1. monoclinic zirconium dioxide, Y_Zr–N_O pair, charge -1, spin 1/2, on the O site with 4 Zr at a mean 2.21 Å, about C1 symmetry, nucleus: Zr with 6 O at 2.07 to 2.25 Å and 1 N at 2.25 Å, 2.25 Å from the atom with the most spin: PBEsol on HSE06 geometries (remark: this charge is never the stable one; the isotropic part lacks core polarization) axial ⁹¹Zr hyperfine coupling b (A∥ = a + 2b) 0.58 MHz